DFT results

formula  symmetry  system  theory  remark  lowest of the three principal elastic dipole components, charge +1, Fermi level pinned to the VBM (positive = lattice dilation) [eV]  median eigenvalue of Pij for q = +1 and EF = Ev (positive = lattice expansion) [eV]  highest elastic dipole principal value for the defect with charge +1, Fermi level at the top of the valence band (expansion positive) [eV]
4H-carborundum  -  complex formed by oxygen on the carbon site and arsenic on the silicon site, in its lowest form at each charge  r2SCAN  not checked against measurements  -3.6  1.5  20.2
monoclinic HfO2  P21/c  interstitial Ag, in the lowest form on its migration path  r2SCAN  a rival form or path lies close; not checked against measurements  8.3  15.5  19.0
elemental silicon  -  carbon-vacancy complex, in its lowest form at each charge  HSE06  -  -21.8  -21.8  -0.2